| Formula | Space group | Case | Theory | Remark | Surface formation energy [J/m^2] |
|---|---|---|---|---|---|
| tetragonal Nb8Ni | I4/mmm, tetragonal | (110) surface plane, 13.5 Å film | HSE06 | doubtful: it includes the strain energy of another functional's geometry | 2.61 |
| tetragonal Ga2SSi | I-42d, tetragonal | (110) surface plane, 11.7 Å film | BEEF-vdW | doubtful: it includes the strain energy of another functional's geometry | 0.67 |
| tetragonal Pt4RhTa5 | P4/mmm, tetragonal | (101) surface plane, 11.1 Å film | r²SCAN+rVV10+SOC | doubtful: it includes the strain energy of another functional's geometry | 3.33 |
| triclinic Bi2HgSn2 | P-1, triclinic | (001) surface plane, 17.2 Å film | MACE-MPA-0 (machine-learned potential) | - | 0.35 |
| monoclinic CuF6Zr | C2/m, monoclinic | (001) surface plane, 12.4 Å film | r2SCAN | - | 0.21 |
| cubic RhSbZn | F-43m, cubic | (110) surface plane, 12.8 Å film | LDA | doubtful: it includes the strain energy of another functional's geometry | 1.16 |
| tetragonal K2NaO4Sb | I-4, tetragonal | (100) surface plane, 15.3 Å film | PBEsol | - | 0.31 |
| tetragonal Ag4Au | I4/m, tetragonal | (110) surface plane, 9.1 Å film | HSE06 | doubtful: it includes the strain energy of another functional's geometry | 0.92 |